First-principles data

## La3Pt4Ga4 (C2/m), Au substituting for Pt (6-fold site), 1 in 12
PBEsol results
N(E) within ~0.4 eV of EF: 0.501 states/eV per atom

## Sc4CuTe (P2_1/m, #11), I at the Te position (I(Te)), 1/4 substitution
HSE06 results
N(E) within ~0.4 eV of EF: 0.656 states/eV per atom

## Ca2IrRh3 (R-3m), neutral Ir vacancy, 24-atom cell
PBEsol results
remark: doubtful: the average over energy may be far from the value at the Fermi level itself, and can even change the other way
N(E) within ~0.4 eV of EF: 1.021 states/eV per atom

## La8PtAs3Te4 (R-3m)
HSE06 results
N(E) within ~0.4 eV of EF: 0.504 states/eV per atom

## V2Ru4GaSi (P4_2/mmc, #131)
HLE17 results
N(E) within ~0.4 eV of EF: 0.618 states/eV per atom
spin polarisation near the Fermi level: 65.72 %
maximum local spin moment: 1.445 μ_B

## Ag2AlTe3 (Cc, #9), neutral Ag-on-Al antisite (Ag(Al)), periodic cell with 36 atoms
r2SCAN results
N(E) within ~0.4 eV of EF: 0.506 states/eV per atom

## AgPd2AuO4 (P2/m), N substituting for O (3-fold site), 1 in 12
PBEsol results
remark: doubtful: it relaxed to a cell whose proportions differ from the given one's by over 8%
N(E) within ~0.4 eV of EF: 0.330 states/eV per atom

## MgIn2Ga9 (P4/mmm, #123)
LDA results
N(E) within ~0.4 eV of EF: 0.375 states/eV per atom

## Rh4Ni (I4/mmm)
r2SCAN results
N(E) within ~0.4 eV of EF: 1.440 states/eV per atom

## Mg4Pd2GaAl (P-6m2, #187), In at the Pd position (In(Pd)) (next to 3 Al and 8 Mg), 1/8 substitution
r2SCAN+SOC results
remark: doubtful
N(E) within ~0.4 eV of EF: 0.227 states/eV per atom

## HfTaNb (P3m1), neutral Hf-on-Nb antisite, 27-atom cell
rMS-RPBEl results
N(E) within ~0.4 eV of EF: 1.248 states/eV per atom

## BaMgAu2Ga (I-4m2, #119), Cd at the Au position (Cd(Au)), 1/10 substitution
rMS-RPBEl results
N(E) within ~0.4 eV of EF: 0.539 states/eV per atom

## V2W3N5 (P-6m2, #187), Sn at the vanadium position (Sn(V)), 1/8 substitution
r2SCAN results
remark: doubtful: the cells may differ in a second way, such as a distortion that only some of them made, so their differences needn't come from the stated change
N(E) within ~0.4 eV of EF: 0.390 states/eV per atom

## Sr2AlTe4 (P2_1/m, #11)
PBEsol results
N(E) within ~0.4 eV of EF: 0.075 states/eV per atom

## LaCoGa6 (P4/mmm, #123), Ge at the Ga position (Ge(Ga)) (next to 2 Co and 3 Ga), 1/24 substitution
r2SCAN+SOC results
N(E) within ~0.4 eV of EF: 0.378 states/eV per atom

## Ta3MoZn8 (P3m1, #156), neutral vacancy on the Zn sublattice (V(Zn)) (site 2 of 4), periodic cell with 36 atoms
BEEF-vdW results
N(E) within ~0.4 eV of EF: 0.507 states/eV per atom

## DyWB4 (Pbam, #55)
r2SCAN results
N(E) within ~0.4 eV of EF: 0.314 states/eV per atom
spin polarisation near the Fermi level: -56.64 %
maximum local spin moment: 4.824 μ_B

## Co5Ni2Ga (Amm2, #38)
r2SCAN+rVV10 results
N(E) within ~0.4 eV of EF: 0.789 states/eV per atom
spin polarisation near the Fermi level: -60.48 %
maximum local spin moment: 1.981 μ_B

## Ru10SiGe (C2/m)
mBEEF results
N(E) within ~0.4 eV of EF: 1.008 states/eV per atom

## MnPtCu2 (I4/mmm, #139)
PBEsol results
N(E) within ~0.4 eV of EF: 0.423 states/eV per atom
spin polarisation near the Fermi level: -8.88 %
maximum local spin moment: 3.663 μ_B

## MnPd6Bi (P4/mmm)
r2SCAN results
N(E) within ~0.4 eV of EF: 0.592 states/eV per atom
spin polarisation near the Fermi level: -1.79 %
maximum local spin moment: 4.326 μ_B

## Ti4NbVSi4 (P4/m, #83)
mBEEF results
N(E) within ~0.4 eV of EF: 0.540 states/eV per atom
excess enthalpy over a mechanical mixture of P4/mbm Ti2NbSi2 and P4/mbm Ti2VSi2: 8.348 meV per atom

## Sc3RuCoGa4 (P3, #143), neutral Co self-interstitial (Co(i)), periodic cell with 27 atoms
PBEsol results
N(E) within ~0.4 eV of EF: 0.548 states/eV per atom

## VNi2Zn (P4/mmm, #123)
OFR2 results
N(E) within ~0.4 eV of EF: 0.712 states/eV per atom

## Y3AsS2 (Immm, #71), neutral B in an interstitial position (B(i)), periodic cell with 30 atoms
HSE06 results
N(E) within ~0.4 eV of EF: 0.303 states/eV per atom

## V5Se4 (I4/m, #87)
BEEF-vdW results
N(E) within ~0.4 eV of EF: 0.786 states/eV per atom

## Fe5Pt4Pd (C2/m, #12), neutral Pt-on-Fe antisite (Pt(Fe)) (site 2 of 3), periodic cell with 30 atoms
r2SCAN results
N(E) within ~0.4 eV of EF: 0.596 states/eV per atom
spin polarisation near the Fermi level: -47.35 %
total spin magnetic moment of the cell: 49.77 μ_B
maximum local spin moment: 3.247 μ_B

## Hf2Ti3Al2C3 (R3m, #160), neutral vacancy on the Ti sublattice (V(Ti)) (site 1 of 3), periodic cell with 40 atoms
r2SCAN results
N(E) within ~0.4 eV of EF: 0.381 states/eV per atom

## Hf10Ga6C (P-31m, #162), neutral Hf-on-Ga antisite (Hf(Ga)), periodic cell with 34 atoms
r2SCAN results
N(E) within ~0.4 eV of EF: 0.664 states/eV per atom

## Ag7Cu (Fm-3m), Au substituting for Cu, 1 in 4
r2SCAN results
N(E) within ~0.4 eV of EF: 0.258 states/eV per atom

## SrNiAl2 (R3m, #160)
HSE06 results
N(E) within ~0.4 eV of EF: 0.463 states/eV per atom

## Ba4SrIn6 (P-6m2, #187), neutral N in an interstitial position (N(i)), periodic cell with 33 atoms
r2SCAN results
N(E) within ~0.4 eV of EF: 0.602 states/eV per atom